Computed values

Within r2SCAN meta-GGA, tetragonal LaPd4P2 in P42/mnm, no. 136 is found to have an occupation n_5d per La atom of 2.1, a La 5d-band center vs. EF (occupied states) of -3.18 eV, an occupation n_4f per La atom of 0.2, a La 4f-band center vs. EF (occupied states) of -2.19 eV, an occupation n_4d per Pd atom of 9.2 and a Pd 4d-band center vs. EF (occupied states) of -3.33 eV.

Within r2SCAN meta-GGA, tetragonal Sr2Pt3Al4Si in P-4m2, no. 115 is found to have an occupation n_5d per Pt atom of 9.2, a Pt 5d-band center vs. EF (occupied states) of -3.75 eV, an occupation n_3p per Al atom of 2.2, an Al 3p-band center vs. EF (occupied states) of -3.40 eV, an occupation n_3p per Si atom of 3.1 and a Si 3p-band center vs. EF (occupied states) of -3.55 eV.

Within r2SCAN meta-GGA, La4Ni2C5 in Pmm2 is found to have an occupation n_5d per La atom of 2.0, a La 5d-band center vs. EF (occupied states) of -2.71 eV, an occupation n_4f per La atom of 0.2, a La 4f-band center vs. EF (occupied states) of -2.09 eV, an occupation n_3d per Ni atom of 8.7 and a Ni 3d-band center vs. EF (occupied states) of -2.28 eV.

KCaCoH6 in F-43m was studied in r2SCAN meta-GGA, where its occupation n_3p per K atom equals 6.0, its occupied K 3p band center relative to the valence band maximum equals -12.10 eV, its occupation n_3d per Co atom equals 8.0, its occupied Co 3d band center relative to the valence band maximum equals -0.60 eV, its occupation n_1s per H atom equals 1.4 and its occupied H 1s band center relative to the valence band maximum equals -2.38 eV.